First-principles data

| compound | system | method | remark | result |
|---|---|---|---|---|
| the reaction HCOOH* → COOH* + H* on Mo(321) precovered with 1.2 PhEt per nm² | 1.67 nm² cell, PhEt: ethylbenzene | RPBE//rev-vdW-DF2 | any barrier to entering the layer is left out | ETS − E(gas-phase reactant) -0.48 eV |
| gallium mononitride (GaN) | Ca–F defect pair (Ca(Ga)–F(N)), charge 0, spin 1/2, about C1 symmetry, nucleus: Ca with 1 F at 2.18 Å and 3 N at 2.21 to 2.24 Å, part of the defect, 3.12 Å from the atom with the most spin | PBEsol on HSE06 geometries | this charge is never the stable one | calcium-43 NQCC -1.98 MHz; site spin magnetisation (Voronoi-cell integration) 0.069 electrons |
| amorphous In-Ga oxide (In:Ga = 1:1) | O atom (neighbours Ga at 2.01 Å (which has 5 O), In at 2.12 Å (5 O), In at 2.16 Å (5 O), In at 2.32 Å (5 O); 2.4 Å from the defect) at an O vacancy (charge +2; the missing O was bonded to 1 In and 2 Ga; nearest metals Ga at 1.9 Å, Ga at 2.1 Å, In at 2.4 Å, In at 3.4 Å and In at 3.6 Å), 1 eV broadening, energy scale calibrated to ZnO's measured peak | r²SCAN with a full core hole | such values missed their lab check; a learned potential made the glass | O K-edge onset energy (σ = 0.25 Mb) 532.06 eV; intensity-weighted mean energy of the O K-edge absorption (528–548 eV) 538.33 eV; position of the 1st of 3 absorption peaks at the O K edge 533.5 eV; O K-edge absorption peak energy (2nd of 3 peaks) 538.0 eV; energy of the 3rd of 3 peaks in the O K-edge XAS spectrum 545.1 eV |
| crystalline InGaZnO4 (R3m) at a substitutional Ta doping level of 1.4×10²¹/cm³ (Zn-site fraction 11.1%) | non-SOC calculation, crystal with distinct Ga and Zn layers, ordered array of charge-neutral dopants, local symmetry Cs, undoped lattice constants from r2SCAN | r²SCAN | the same calculation in HSE06 missed its lab check; another form is close in energy, and other methods may prefer it | conductivity effective mass along c (pristine host, rigid-band model, same electron density) 1.01 m₀; m_opt,⊥c (undoped host, RBA, matched electron concentration) 0.540 m₀ |
| diffusion of the interstitial F along the coincidence interface of RuAl(110) with Ti-terminated TiN(111) | matched at 13:21 surface cells, rotated by 11.3°, TiN strained by 1.7% and -1.2% | r²SCAN | this method missed its lab check; an idealized interface | segregation energy relative to the same defect in bulk RuAl (negative = favourable) -3.17 eV |
| amorphous ternary oxide containing indium and zinc in a mole ratio of 2 to 1 | O atom (bonded to 3 In and 1 Zn at 2.04 to 2.28 Å) (the lower in coupling of 2 such), pristine structure from quench run 7 | r²SCAN | such values missed their lab check; a learned potential made the glass | ¹⁷O quadrupolar coupling constant C_Q -1.34 MHz; EFG asymmetry parameter η 0.22 |
| amorphous HfSiO4 | reaction Hf-O + H2S → Hf-SH + H-O of one molecule with one Hf-O bond, at one 2.06 Å bond picked as typical, with the attacked Hf bonded to 6 O, and the leaving O to 3 Hf at angles of 111° and 115° to the bond, in the product | r²SCAN+rVV10 | a learned potential made the glass; other bonds change too; the attacked bond doesn't fully break | atoms-in-molecules (AIM) charge on the Hf undergoing attack 2.63 e; q_Bader(leaving O) -1.33 e; net Bader charge on the reacting molecule's S -0.59 e; QTAIM charge of the transferred H atom 0.66 e |
| bare Au(111) surface | ordered monolayer of the carboxylic acid C11H5F17O2 (R-COOH → RCOO* + ½ H2, R = 1H,1H,2H,2H-perfluorodecyl), coverage 2.75 molecules nm⁻², 1 per surface cell | rev-vdW-DF2 | this kind of calculation missed its lab check; such tilts were far too large; without the herringbone reconstruction | angle between the chain axis and the surface normal 51 degrees |
| rutile germanium(IV) oxide | Cd atom occupying a Ge lattice site (Cd(Ge)), charge -1, spin 1/2, about D2h symmetry, nucleus: O with 2 Ge at 1.79 Å and 1 Cd at 2.11 Å, 2.11 Å from the atom with the most spin, mean of 2 alike | DD-PBE0 on HSE06 geometries | the sign means little, as η is near 1 | ¹⁷O nuclear quadrupole coupling e²Qq/h 6.63 MHz |
| amorphous InGaZnO4 quenched at 270 K/ps | Zn atom (bonded to 4 O; 2.30 Å from the defect) at interstitial H (charge +1; as a hydroxyl; nearest metals Zn at 2.3 Å, Zn at 2.5 Å, Ga at 2.7 Å, Ga at 3.0 Å and In at 3.0 Å) | LAK on r²SCAN geometries | such values missed their lab check; a learned potential made the glass | ⁶⁷Zn NMR quadrupolar coupling parameter C_Q 26.7 MHz |
| aluminium nitride (AlN) | Ca–Y defect pair (Ca(Al)–Y(Al)), charge +1, spin 1, about Cs symmetry, nucleus: N with 3 Al at 1.90 to 1.95 Å and 1 Ca at 2.21 Å, with the most spin, mean of 2 alike | HSE06 | - | p contribution to the site's PAW-sphere spin magnetisation 0.495 electrons |
| the gas-phase reaction ZrCpCl3 → ZrCl3 + Cp | - | a collision-limit estimate on CCSD(T)//PBE0-D3(BJ) | not checked against measurements | log10 of the upper-bound first-order rate constant (s⁻¹) in the high-pressure limit at 200 °C -26.8; log10 of the upper-bound first-order rate constant (s⁻¹) in the high-pressure limit at 300 °C -18.7; log10 of the upper-bound first-order rate constant (s⁻¹) in the high-pressure limit at 400 °C -13.1 |